Within PBEsol, with HSE06's band energies, zinc-blende ZnSe is found to have an ambipolar charge-carrier mobility (μ_amb) of 146 cm²/Vs.